Simulation summary

Formula	Case	Method	Remark	Result
HI* on dmbd-precovered Ru(0001) (1.3 dmbd/nm²)	1.59 nm² cell, dmbd: 2,3-dimethylbutadiene	RPBE//rev-vdW-DF2	the same calculation in rev-vdW-DF2 missed its lab check on clean surfaces	energy of adsorption (negative = exothermic) 0.03 eV
GaMe3 adsorbed on AlN(10-10), with one F on each top Al and one H on each top N	molecularly adsorbed at 1.08 per nm²	ωB97M-V//r2SCAN+rVV10	not checked against measurements	adsorption energy, defined as E(adsorbate/surface) − E(surface) − E(free adsorbate) -0.76 eV
GaN(0001) with NH2 on three of every four top Ga atoms and NH3 on the fourth, with adsorbed BF3	molecularly adsorbed at 0.95 per nm²	HSE06-D3//r2SCAN+rVV10	not checked against measurements; the slab has an unscreened polarization field	adsorption energy, defined as E(adsorbate/surface) − E(surface) − E(free adsorbate) -1.15 eV
RhCl3 adsorbed on silicon-terminated RhSi(011) with the MnP structure (lattice axes b < a < c) and a precoverage of 7.6 Cl per nm²	periodic surface cell of 1.58 square nanometres	rev-vdW-DF2	this method missed its lab check on clean surfaces; the layer rearranges into a higher form than its reference, and a lower one may exist; an adsorbed state may be short-lived	energy of adsorption (negative = exothermic) -2.71 eV
CH3CH2OH* on Mo(110) with C5H5 preadsorbed at 2.3 nm⁻²	periodic surface cell of 1.75 square nanometres	RPBE//rev-vdW-DF2	the same calculation in rev-vdW-DF2 missed its lab check on clean surfaces	energy of adsorption (negative = exothermic) 0.36 eV
NO on bare hex-La2O3(0001)	molecularly adsorbed at 0.83 per nm²	ωB97M-V//r2SCAN+rVV10	not checked against measurements	adsorption energy, defined as E(adsorbate/surface) − E(surface) − E(free adsorbate) -0.13 eV
atomic N on bare a-HfO2	0.84/nm² coverage	RPBE-D3//r2SCAN+rVV10	not checked against measurements; one small patch, and a learned potential made the glass; a bond of the surface opens	adsorption energy, defined as E(adsorbate/surface) − E(surface) − E(free adsorbate) -2.02 eV; adsorption energy referenced to half a gas-phase N2 molecule 3.04 eV
TiI4 adsorbed on Al-terminated Al3Ti(110) precovered with 17.1 Al per nm²	1.4 nm² cell	optB88-vdW//rev-vdW-DF2	the same calculation in rev-vdW-DF2 missed its lab check on clean surfaces; an adsorbed state may be short-lived; it may split as it lands	energy of adsorption (negative = exothermic) -1.75 eV; change in adsorbate binding energy from the clean surface (positive = weakened, negative = strengthened) 0.67 eV
WCl5 adsorbed on bare Cu(100)	coverage 0.99 per nm², intact	r2SCAN+rVV10	this method missed its lab check	adsorption energy, defined as E(adsorbate/surface) − E(surface) − E(free adsorbate) -3.43 eV
Al(EtCp)(CH3)2 adsorbed on Al-terminated NiAl(100)	-	r2SCAN+rVV10//rev-vdW-DF2	the same calculation in rev-vdW-DF2 missed its lab check; an adsorbate's ring lies on the surface, and has nearly left its metal	energy of adsorption (negative = exothermic) -2.98 eV; formation energy with Al(s), CH4(g) and H2(g) as reference states 6.22 eV
SiCl4 adsorbed on Co/Si-terminated CoSi(100) precovered with 0.6 iPr-dad per nm²	1.56 nm² cell, iPr-dad: 1,4-diisopropyl-1,4-diazabutadiene	RPBE//rev-vdW-DF2	the same calculation in rev-vdW-DF2 missed its lab check on clean surfaces	energy of adsorption (negative = exothermic) 0.46 eV
Si3H8 adsorbed on Si-terminated C54-TiSi2(111) precovered with 10.3 CH3 per nm²	1.36 nm² cell	optB88-vdW//rev-vdW-DF2	the same calculation in rev-vdW-DF2 missed its lab check on clean surfaces; the surface itself rearranges; it may split as it lands; the layer has a lower arrangement that the search missed; may include a further rebuilding of the surface	energy of adsorption (negative = exothermic) -0.62 eV
O2 on clean monoclinic WO3(001)	molecularly adsorbed at 0.92 per nm²	RPBE-D3//r2SCAN+rVV10	not checked against measurements	adsorption energy, defined as E(adsorbate/surface) − E(surface) − E(free adsorbate) -0.12 eV
atomic Cl adsorbed on Si-terminated tetragonal MoSi2(112) precovered with 3.6 (Cp) per nm²	periodic surface cell of 1.65 square nanometres	RPBE//rev-vdW-DF2	the same calculation in rev-vdW-DF2 missed its lab check on clean surfaces; the search may have missed a lower arrangement of the layer	energy of adsorption (negative = exothermic) -2.78 eV
EtOH adsorbed on fluorinated rutile GeO2(110), with 5.6 terminal F and 5.6 bridging F per nm²	coverage 0.93 per nm², intact	HSE06-D3//r2SCAN+rVV10	not checked against measurements; the gap nearly closes, so it's sensitive to the cell and method; depends on the slab's thickness	adsorption energy, defined as E(adsorbate/surface) − E(surface) − E(free adsorbate) -0.44 eV
SiMe3(NMe2) adsorbed on α-cristobalite SiO2(101) with 4.9 Si-H per nm²	coverage 0.61 per nm², intact	ωB97M-V//r2SCAN+rVV10	not checked against measurements	adsorption energy, defined as E(adsorbate/surface) − E(surface) − E(free adsorbate) -0.50 eV
Al(N(CH3)2)2(iPr-amd) adsorbed on Al-terminated Ni2Al3(10-11)	iPr-amd: N,N'-diisopropylacetamidinate	optB88-vdW//rev-vdW-DF2	the same calculation in rev-vdW-DF2 missed its lab check	energy of adsorption (negative = exothermic) -2.61 eV; ΔE_form (ref. Al(s), CH4(g), NH3(g), H2(g)) 5.72 eV
adsorbed CO2 on a fluorinated wz-ZnO (10-10) surface carrying 11.9 F atoms per nm²	molecularly adsorbed at 0.75 per nm²	HSE06-D3//r2SCAN+rVV10	not checked against measurements; the surface is metastable, as it has a lower form	adsorption energy, defined as E(adsorbate/surface) − E(surface) − E(free adsorbate) -0.27 eV
BH3 adsorbed on Rh(211) precovered with 1.7 acac per nm²	1.78 nm² cell, acac: acetylacetonate	rev-vdW-DF2	this method missed its lab check on clean surfaces	energy of adsorption (negative = exothermic) -2.71 eV
atomic I adsorbed on Ni-terminated δ-Ni2Si(100) (axes b < a < c) precovered with 22.9 Ni per nm²	1.05 nm² cell	optB88-vdW//rev-vdW-DF2	the same calculation in rev-vdW-DF2 missed its lab check on clean surfaces	energy of adsorption (negative = exothermic) -3.24 eV; change in adsorbate binding energy from the clean surface (positive = weakened, negative = strengthened) -0.18 eV
Co(iPr-dad)2 adsorbed on Si-terminated CoSi2(111) precovered with 6.1 Co per nm²	1.49 nm² cell, iPr-dad: 1,4-diisopropyl-1,4-diazabutadiene	rev-vdW-DF2	this method missed its lab check on clean surfaces	energy of adsorption (negative = exothermic) -3.51 eV
N2H4 adsorbed on bare bixbyite-structured Y2O3(111)	molecularly adsorbed at 0.52 per nm²	HSE06-D3//r2SCAN+rVV10	-	adsorption energy, defined as E(adsorbate/surface) − E(surface) − E(free adsorbate) -1.49 eV
ZrCl4 adsorbed on Si(100)-(2×1), with one Br on each dimer atom	coverage 0.85 per nm², intact	r2SCAN+rVV10	not checked against measurements	adsorption energy, defined as E(adsorbate/surface) − E(surface) − E(free adsorbate) -0.37 eV
NiCp2 adsorbed on bare monoclinic ZrO2(-111)	molecularly adsorbed at 0.75 per nm²	r2SCAN+rVV10	not checked against measurements	adsorption energy, defined as E(adsorbate/surface) − E(surface) − E(free adsorbate) -1.02 eV